Relaxed structures from a DFT study of the Zn vacancy at the perfect basal screw dislocation in ZnO (P63mc)

They can include metastable forms and reference structures, such as a clean host or a free molecule. Learned potentials proposed many of the starting structures, and made any amorphous part.

The defect in the perfect supercell (O288Zn287), relaxed in r2SCAN:
575
Lattice="16.8108 -15.6338 0 16.8108 15.6338 0 0 0 12.941" pbc="T T T"
O 18.668 -13.397 0.023
Zn 14.95 -12.998 0.041
O 14.935 -11.036 0.004
Zn 18.674 -10.537 0.01
Zn 13.067 -10.42 0.003
O 18.679 -8.507 0.002
Zn 14.938 -7.824 0.003
O 14.937 -5.844 -0.001
O 26.157 -5.844 0.001
Zn 18.678 -5.234 0.001
Zn 24.288 -5.218 0
O 18.678 -3.253 -0.001
O 24.289 -3.24 0.001
O 29.901 -3.239 0.005
Zn 20.545 -2.624 0
Zn 26.156 -2.615 0.005
O 31.735 -0.65 0.047
O 20.545 -0.644 -0.001
O 26.154 -0.636 0.003
Zn 24.283 -0.015 0.001
Zn 29.849 -0.007 0.048
O 24.285 1.964 0
O 29.896 1.969 0.006
Zn 20.545 2.583 -0.001
Zn 26.15 2.597 0.002
O 26.146 4.576 0
Zn 24.278 5.202 0
O 13.076 7.18 0
O 18.676 7.16 -0.001
O 24.275 7.182 -0.001
Zn 18.66 10.298 0.031
Zn 13.085 10.413 0.006
Zn 14.969 12.997 0.032
O 18.634 12.244 0.085
O 4.62 -3.19 1.548
O 15.848 -13.656 1.643
Zn 17.742 -13.075 1.628
O 12.135 -11.054 1.619
Zn 15.873 -10.426 1.635
Zn 21.479 -10.415 1.607
O 10.267 -8.45 1.614
O 15.867 -8.444 1.621
O 21.486 -8.438 1.619
Zn 17.75 -7.856 1.607
Zn 12.135 -7.824 1.619
Zn 23.351 -7.819 1.613
O 17.745 -5.867 1.615
O 6.516 -5.83 1.605
O 12.133 -5.845 1.614
O 23.354 -5.841 1.617
Zn 10.267 -5.221 1.608
Zn 15.88 -5.234 1.617
Zn 21.479 -5.23 1.612
Zn 27.091 -5.22 1.62
O 15.876 -3.252 1.614
O 10.263 -3.241 1.601
O 21.482 -3.249 1.616
O 27.09 -3.242 1.622
Zn 6.507 -2.629 1.586
Zn 12.134 -2.619 1.61
Zn 17.744 -2.626 1.615
Zn 23.349 -2.62 1.619
Zn 28.962 -2.624 1.631
O 6.49 -0.635 1.578
O 12.13 -0.64 1.607
O 17.742 -0.646 1.615
O 23.349 -0.641 1.619
O 28.932 -0.644 1.645
Zn 10.267 -0.01 1.594
Zn 15.875 -0.02 1.612
Zn 21.48 -0.02 1.617
Zn 27.069 -0.007 1.631
O 4.674 1.988 1.606
O 10.266 1.967 1.605
O 15.872 1.959 1.613
O 21.481 1.959 1.616
O 27.083 1.971 1.62
Zn 6.552 2.634 1.595
Zn 12.137 2.593 1.609
Zn 17.741 2.583 1.616
Zn 23.348 2.589 1.617
Zn 28.951 2.603 1.625
O 6.545 4.594 1.613
O 12.138 4.57 1.613
O 17.74 4.562 1.618
O 23.348 4.567 1.616
Zn 10.272 5.204 1.611
Zn 15.867 5.18 1.616
Zn 21.479 5.188 1.618
Zn 27.078 5.205 1.619
O 10.275 7.182 1.616
O 15.859 7.156 1.617
O 21.48 7.165 1.617
Zn 17.735 7.748 1.631
Zn 12.145 7.807 1.619
Zn 23.337 7.819 1.612
O 12.148 9.786 1.621
Zn 15.876 10.387 1.635
Zn 21.458 10.436 1.593
O 15.855 12.346 1.642
Zn 17.734 13.038 1.642
O 17.721 -11.041 1.659
Zn 32.724 -0.001 1.662
O 17.725 9.715 1.651
O 0.831 -0.721 1.805
Zn 4.748 0.108 1.857
O 20.55 -11.036 3.232
Zn 13.066 -10.429 3.242
Zn 18.668 -10.425 3.246
O 13.068 -8.45 3.236
O 18.68 -8.444 3.245
O 24.287 -8.443 3.233
Zn 9.332 -7.824 3.231
Zn 14.939 -7.826 3.239
Zn 20.546 -7.822 3.234
O 9.327 -5.843 3.225
O 14.938 -5.846 3.236
O 20.548 -5.843 3.236
O 26.156 -5.844 3.238
Zn 7.46 -5.218 3.223
Zn 13.072 -5.223 3.231
Zn 18.675 -5.232 3.23
Zn 24.287 -5.218 3.235
O 18.677 -3.25 3.233
O 7.45 -3.233 3.203
O 13.069 -3.244 3.226
O 24.287 -3.24 3.237
O 29.886 -3.247 3.249
Zn 3.7 -2.642 3.215
Zn 9.328 -2.625 3.219
Zn 14.94 -2.623 3.229
Zn 20.546 -2.625 3.234
Zn 26.156 -2.617 3.241
O 3.708 -0.656 3.235
O 9.332 -0.643 3.213
O 14.939 -0.644 3.229
O 20.545 -0.645 3.235
O 26.145 -0.638 3.247
Zn 1.815 -0.005 3.237
Zn 7.483 -0.012 3.212
Zn 13.073 -0.016 3.223
Zn 18.676 -0.022 3.233
Zn 24.277 -0.013 3.24
O 7.463 1.962 3.21
O 13.068 1.962 3.227
O 18.676 1.957 3.233
O 24.282 1.966 3.236
O 29.868 1.977 3.248
Zn 3.701 2.635 3.23
Zn 9.335 2.598 3.223
Zn 14.938 2.583 3.232
Zn 20.546 2.581 3.234
Zn 26.148 2.598 3.239
O 9.339 4.574 3.23
O 14.937 4.56 3.236
O 20.547 4.558 3.234
O 26.145 4.577 3.236
Zn 7.477 5.217 3.232
Zn 13.072 5.194 3.232
Zn 18.679 5.177 3.24
Zn 24.277 5.204 3.232
O 13.069 7.17 3.237
O 18.684 7.154 3.248
O 24.275 7.184 3.225
Zn 9.345 7.812 3.234
Zn 14.94 7.79 3.241
Zn 20.544 7.803 3.227
O 20.548 9.784 3.212
Zn 13.08 10.413 3.244
Zn 18.664 10.385 3.243
Zn 14.951 13.032 3.244
O 18.677 -13.66 3.274
Zn 14.933 -13.036 3.26
O 14.927 -11.055 3.25
O 31.71 -0.633 3.277
Zn 29.868 -0.001 3.262
O 14.937 9.763 3.252
O 18.673 12.345 3.27
Zn 21.486 -10.416 4.848
O 10.266 -8.45 4.848
O 6.533 -5.849 4.84
O 12.135 -5.847 4.848
Zn 10.268 -5.224 4.843
O 4.666 -3.248 4.823
O 10.266 -3.244 4.834
Zn 6.528 -2.616 4.834
Zn 12.136 -2.62 4.844
O 6.53 -0.633 4.818
O 12.141 -0.641 4.841
Zn 10.279 -0.012 4.83
Zn 15.871 -0.021 4.85
O 4.667 1.97 4.827
O 10.268 1.965 4.837
Zn 6.535 2.602 4.833
Zn 12.139 2.591 4.846
O 6.541 4.577 4.844
O 23.346 4.571 4.849
Zn 10.275 5.203 4.847
Zn 21.477 5.195 4.849
O 21.478 7.173 4.845
Zn 23.343 7.804 4.846
Zn 21.473 10.405 4.838
O 15.872 -13.669 4.872
Zn 17.738 -13.04 4.879
O 12.133 -11.054 4.862
O 17.742 -11.059 4.871
Zn 15.876 -10.433 4.859
O 15.873 -8.452 4.856
O 21.486 -8.442 4.853
Zn 12.135 -7.826 4.853
Zn 17.741 -7.823 4.856
Zn 23.353 -7.817 4.851
O 17.741 -5.844 4.854
O 23.353 -5.84 4.854
Zn 15.874 -5.222 4.852
Zn 21.482 -5.22 4.852
Zn 27.089 -5.219 4.856
O 15.872 -3.243 4.85
O 21.483 -3.241 4.854
O 27.088 -3.241 4.86
Zn 17.743 -2.623 4.85
Zn 23.352 -2.618 4.856
Zn 28.958 -2.614 4.863
O 0.935 -0.634 4.934
O 17.74 -0.644 4.851
O 23.347 -0.639 4.858
O 28.939 -0.637 4.881
Zn 4.657 -0.005 4.853
Zn 21.478 -0.019 4.853
Zn 27.077 -0.008 4.865
Zn 32.692 -0.02 4.863
O 15.87 1.958 4.851
O 21.481 1.96 4.853
O 27.077 1.97 4.859
Zn 17.74 2.579 4.852
Zn 23.347 2.592 4.853
Zn 28.944 2.601 4.868
O 12.139 4.569 4.852
O 17.74 4.556 4.855
Zn 15.873 5.185 4.854
Zn 27.077 5.204 4.855
O 10.274 7.18 4.852
O 15.873 7.162 4.858
Zn 12.143 7.806 4.855
Zn 17.741 7.789 4.858
O 12.143 9.783 4.861
O 17.738 9.762 4.867
Zn 15.878 10.412 4.857
O 15.877 12.387 4.866
Zn 17.745 13.03 4.859
O 7.472 -3.246 6.442
O 3.731 -0.652 6.435
O 9.353 -0.641 6.448
Zn 7.496 -0.006 6.428
O 7.474 1.971 6.447
Zn 3.732 2.61 6.449
O 18.685 -13.668 6.496
Zn 14.943 -13.035 6.482
O 14.94 -11.057 6.481
O 20.551 -11.05 6.461
Zn 13.074 -10.43 6.476
Zn 18.68 -10.424 6.476
O 13.07 -8.451 6.471
O 18.679 -8.446 6.473
O 24.287 -8.449 6.467
Zn 9.334 -7.827 6.467
Zn 14.939 -7.824 6.471
Zn 20.547 -7.821 6.469
O 9.336 -5.848 6.462
O 14.937 -5.846 6.469
O 20.548 -5.843 6.47
O 26.156 -5.846 6.475
Zn 7.468 -5.225 6.457
Zn 13.07 -5.221 6.466
Zn 18.679 -5.221 6.47
Zn 24.287 -5.218 6.472
O 13.066 -3.242 6.464
O 18.678 -3.242 6.47
O 24.288 -3.241 6.475
O 29.895 -3.242 6.481
Zn 3.733 -2.631 6.45
Zn 9.339 -2.619 6.456
Zn 14.937 -2.619 6.468
Zn 20.547 -2.619 6.471
Zn 26.156 -2.616 6.478
O 14.933 -0.641 6.468
O 20.544 -0.641 6.472
O 26.147 -0.638 6.483
O 31.766 -0.633 6.511
Zn 1.866 -0.013 6.531
Zn 13.066 -0.015 6.466
Zn 18.674 -0.021 6.47
Zn 24.279 -0.011 6.475
Zn 29.898 -0.008 6.479
O 13.067 1.963 6.465
O 18.676 1.958 6.47
O 24.281 1.967 6.472
O 29.885 1.97 6.483
Zn 9.344 2.598 6.458
Zn 14.937 2.587 6.469
Zn 20.544 2.585 6.469
Zn 26.147 2.596 6.478
O 9.343 4.575 6.465
O 14.939 4.565 6.473
O 20.544 4.563 6.466
O 26.146 4.574 6.473
Zn 7.477 5.208 6.46
Zn 13.074 5.198 6.469
Zn 18.675 5.185 6.471
Zn 24.278 5.197 6.468
O 13.075 7.177 6.473
O 18.677 7.162 6.474
O 24.279 7.176 6.462
Zn 9.344 7.81 6.47
Zn 14.945 7.803 6.472
Zn 20.541 7.795 6.462
O 14.946 9.781 6.481
O 20.541 9.773 6.452
Zn 13.081 10.413 6.474
Zn 18.674 10.41 6.471
O 18.676 12.388 6.489
Zn 14.954 13.021 6.481
O 4.685 -3.273 8.049
O 6.586 -0.645 8.046
Zn 4.741 0.019 7.976
O 15.883 -13.659 8.102
Zn 17.754 -13.031 8.109
O 12.137 -11.058 8.094
O 17.747 -11.057 8.09
Zn 15.883 -10.423 8.09
Zn 21.486 -10.428 8.08
O 10.268 -8.453 8.085
O 21.486 -8.45 8.083
O 15.875 -8.446 8.088
Zn 12.135 -7.822 8.086
Zn 17.744 -7.82 8.09
Zn 23.352 -7.823 8.085
O 6.542 -5.859 8.075
O 12.134 -5.844 8.084
O 17.742 -5.842 8.087
O 23.352 -5.845 8.089
Zn 10.267 -5.221 8.081
Zn 15.874 -5.221 8.086
Zn 21.483 -5.219 8.088
Zn 27.091 -5.219 8.091
O 10.263 -3.241 8.079
O 15.872 -3.243 8.085
O 21.483 -3.241 8.089
O 27.096 -3.24 8.096
Zn 6.539 -2.622 8.063
Zn 12.133 -2.617 8.083
Zn 17.742 -2.623 8.089
Zn 23.351 -2.616 8.091
Zn 28.966 -2.622 8.099
O 12.128 -0.639 8.084
O 17.739 -0.644 8.088
O 23.349 -0.638 8.094
O 28.959 -0.641 8.099
Zn 10.259 -0.014 8.084
Zn 15.871 -0.02 8.086
Zn 21.479 -0.017 8.09
Zn 27.087 -0.011 8.093
Zn 32.72 0.002 8.105
O 4.684 1.99 8.061
O 10.266 1.965 8.079
O 15.871 1.958 8.085
O 21.48 1.961 8.087
O 27.088 1.967 8.094
Zn 6.554 2.607 8.071
Zn 12.135 2.593 8.084
Zn 17.739 2.583 8.086
Zn 23.346 2.59 8.091
Zn 28.953 2.599 8.098
O 6.546 4.582 8.079
O 12.14 4.572 8.088
O 17.737 4.561 8.087
O 23.347 4.568 8.087
Zn 10.275 5.204 8.084
Zn 15.873 5.199 8.089
Zn 21.478 5.19 8.084
Zn 27.08 5.203 8.089
O 10.278 7.182 8.088
O 15.873 7.178 8.095
O 21.48 7.168 8.078
Zn 12.146 7.811 8.089
Zn 17.744 7.797 8.087
Zn 23.347 7.797 8.082
O 12.15 9.791 8.098
O 17.747 9.775 8.09
Zn 15.884 10.412 8.091
Zn 21.481 10.388 8.07
O 15.889 12.394 8.102
Zn 17.761 13.01 8.115
O 0.959 -0.638 8.196
O 3.84 -0.673 9.533
O 18.691 -13.688 9.711
Zn 14.943 -12.999 9.694
O 20.553 -11.057 9.694
O 14.934 -11.038 9.706
Zn 13.066 -10.419 9.709
Zn 18.682 -10.422 9.709
O 13.068 -8.444 9.705
O 18.684 -8.443 9.701
O 24.288 -8.448 9.703
Zn 9.334 -7.826 9.702
Zn 14.94 -7.821 9.706
Zn 20.55 -7.821 9.7
O 9.333 -5.847 9.699
O 14.937 -5.843 9.703
O 20.549 -5.843 9.704
O 26.156 -5.843 9.709
Zn 7.464 -5.222 9.694
Zn 13.07 -5.22 9.702
Zn 18.677 -5.23 9.71
Zn 24.286 -5.218 9.706
O 7.458 -3.241 9.695
O 13.068 -3.242 9.7
O 18.677 -3.249 9.706
O 24.289 -3.24 9.708
O 29.914 -3.23 9.722
Zn 3.754 -2.633 9.664
Zn 9.327 -2.616 9.697
Zn 14.939 -2.623 9.705
Zn 20.545 -2.624 9.708
Zn 26.156 -2.615 9.711
O 9.316 -0.637 9.704
O 14.934 -0.644 9.704
O 20.544 -0.644 9.707
O 26.158 -0.636 9.714
O 31.787 -0.634 9.741
Zn 2.01 -0.012 9.733
Zn 7.444 -0.019 9.703
Zn 13.067 -0.015 9.7
Zn 18.676 -0.02 9.705
Zn 24.286 -0.013 9.709
Zn 29.876 -0.011 9.702
O 7.465 1.959 9.695
O 13.068 1.963 9.7
O 18.675 1.959 9.704
O 24.285 1.965 9.707
O 29.898 1.964 9.715
Zn 3.744 2.606 9.688
Zn 9.333 2.593 9.697
Zn 14.937 2.588 9.702
Zn 20.544 2.584 9.704
Zn 26.152 2.594 9.711
O 9.341 4.572 9.7
O 14.938 4.565 9.703
O 20.544 4.562 9.702
O 26.15 4.572 9.707
Zn 7.476 5.209 9.698
Zn 13.076 5.206 9.703
Zn 18.675 5.183 9.703
Zn 24.28 5.195 9.704
O 13.081 7.185 9.707
O 18.678 7.161 9.702
O 24.281 7.173 9.7
Zn 9.344 7.812 9.704
Zn 14.948 7.822 9.712
Zn 20.545 7.785 9.698
O 14.958 9.806 9.724
O 20.55 9.762 9.689
Zn 13.085 10.419 9.713
Zn 18.684 10.391 9.708
O 18.696 12.367 9.723
Zn 14.976 13.007 9.726
Zn 4.599 -0.014 11.207
O 15.872 -13.645 11.327
Zn 17.777 -13.06 11.348
O 12.138 -11.058 11.326
O 17.726 -11.043 11.291
Zn 15.881 -10.417 11.327
Zn 21.483 -10.421 11.316
O 10.267 -8.452 11.32
O 15.869 -8.439 11.324
O 21.487 -8.443 11.315
Zn 17.753 -7.852 11.338
Zn 12.134 -7.82 11.322
Zn 23.351 -7.818 11.319
O 6.535 -5.856 11.311
O 17.745 -5.864 11.325
O 12.133 -5.842 11.32
O 23.353 -5.841 11.323
Zn 10.265 -5.22 11.316
Zn 15.88 -5.232 11.323
Zn 21.479 -5.229 11.327
Zn 27.09 -5.217 11.326
O 4.651 -3.269 11.306
O 15.875 -3.25 11.32
O 10.263 -3.241 11.313
O 21.483 -3.248 11.324
O 27.096 -3.237 11.328
Zn 6.507 -2.627 11.308
Zn 12.134 -2.619 11.317
Zn 17.743 -2.625 11.324
Zn 23.349 -2.62 11.325
Zn 28.963 -2.612 11.335
O 6.462 -0.639 11.324
O 12.128 -0.64 11.318
O 17.741 -0.645 11.322
O 23.35 -0.64 11.325
O 28.968 -0.63 11.336
Zn 10.263 -0.01 11.314
Zn 15.873 -0.02 11.319
Zn 21.48 -0.018 11.323
Zn 27.09 -0.009 11.33
O 4.672 1.943 11.306
O 10.268 1.967 11.314
O 15.871 1.958 11.319
O 21.481 1.961 11.322
O 27.091 1.969 11.328
Zn 6.526 2.6 11.307
Zn 12.138 2.596 11.317
Zn 17.74 2.583 11.321
Zn 23.348 2.589 11.325
Zn 28.958 2.599 11.331
O 6.543 4.574 11.31
O 12.14 4.574 11.319
O 17.739 4.561 11.321
O 23.349 4.568 11.323
Zn 10.274 5.204 11.316
Zn 15.87 5.189 11.321
Zn 21.479 5.185 11.319
Zn 27.081 5.203 11.324
O 10.278 7.182 11.321
O 15.87 7.166 11.323
O 21.481 7.162 11.315
Zn 12.145 7.811 11.324
Zn 17.739 7.777 11.318
Zn 23.345 7.799 11.316
O 12.148 9.791 11.327
O 17.744 9.753 11.316
Zn 15.904 10.444 11.335
Zn 21.472 10.389 11.31
O 15.96 12.455 11.344
Zn 32.392 0.114 11.391
Zn 17.854 12.981 11.405
O 1.809 -0.791 11.57
O 3.123 -0.794 12.321
O 20.586 -11.042 12.932
O 13.066 -8.444 12.939
O 24.287 -8.446 12.936
Zn 20.531 -7.851 12.937
Zn 9.333 -7.826 12.937
O 20.545 -5.863 12.94
O 9.329 -5.846 12.934
Zn 7.463 -5.222 12.927
Zn 13.071 -5.221 12.937
O 7.457 -3.239 12.922
O 13.069 -3.242 12.934
Zn 3.621 -2.662 12.883
Zn 9.326 -2.616 12.928
Zn 14.941 -2.626 12.938
O 9.308 -0.635 12.927
O 14.937 -0.646 12.937
Zn 7.448 0.003 12.902
Zn 13.071 -0.017 12.932
Zn 18.677 -0.02 12.939
O 7.466 1.973 12.926
O 13.068 1.961 12.934
O 18.676 1.959 12.939
Zn 3.701 2.576 12.91
Zn 9.337 2.601 12.928
Zn 14.937 2.583 12.936
O 9.338 4.577 12.934
O 14.936 4.56 12.937
O 20.546 4.562 12.939
Zn 7.471 5.212 12.926
Zn 13.074 5.202 12.938
Zn 18.676 5.18 12.939
Zn 9.344 7.811 12.938
Zn 14.946 7.809 12.939
Zn 20.549 7.775 12.937
O 14.954 9.79 12.931
O 20.552 9.751 12.93
